First-principles data

| Compound | Space group | System | Functional | Remark | Result |
|---|---|---|---|---|---|
| HfTa2NbC4 | I4/mmm | - | DFT (r2SCAN) | - | DOS within ~0.2 eV of EF 0.285 states/eV per atom |
| HfN2Zr | C2/m | -1.5% uniaxial deformation along [001] | DFT (PBE) | - | DOS within ~0.2 eV of EF 0.266 states/eV per atom; E_strained − E_unstrained 3.762 meV per atom; longitudinal stress in uniaxial tension (+) or compression (−) -6.693 GPa |
| Pt4SiGe3 | Pm | +2% biaxial strain in the (001) plane | LAK | - | DOS within ~0.2 eV of EF 0.232 states/eV per atom |
| S2Se2SnW | P-6m2 | - | PBE+D3(BJ) | - | DOS within ~0.2 eV of EF 0.295 states/eV per atom |
| Sb | Pm-3m | at 2 GPa | DFT (PBE) | doubtful | DOS within ~0.2 eV of EF 0.479 states/eV per atom |
| gold diantimonide | Fm-3m | - | BLYP | - | DOS within ~0.2 eV of EF 0.338 states/eV per atom; mean carrier speed at the Fermi energy 10.76 10⁵ m/s |
| Ni3Ru7 | Amm2 | +0.8% isotropic strain within the (100) plane | DFT (PBEsol) | - | DOS within ~0.2 eV of EF 1.183 states/eV per atom |
| Mo2W | P-3m1 | +3.6% isotropic strain within the (0001) plane | DFT (r2SCAN) | - | DOS within ~0.2 eV of EF 0.533 states/eV per atom; mean carrier speed at the Fermi energy 7.271 10⁵ m/s; E_strained − E_unstrained 57.71 meV per atom; mean in-plane stress σ∥ (positive = tensile) 15.51 GPa |
| BiSn | R-3m | - | DFT (PBEsol) | - | DOS within ~0.2 eV of EF 0.606 states/eV per atom; mean carrier speed at the Fermi energy 11.47 10⁵ m/s |
| NbO6Sr2Zr | P4/mmm | pressurized to 5 GPa | DFT (PBEsol) | - | DOS within ~0.2 eV of EF 0.201 states/eV per atom |
| Li3Pb | Fm-3m | with the lattice vectors of Li3Au | DFT (PBEsol) | - | DOS within ~0.2 eV of EF 0.266 states/eV per atom; mean carrier speed at the Fermi energy 9.412 10⁵ m/s |
| InN2Ti | C2/m | -0.5% uniaxial deformation along [010] | DFT (PBEsol) | - | DOS within ~0.2 eV of EF 0.408 states/eV per atom |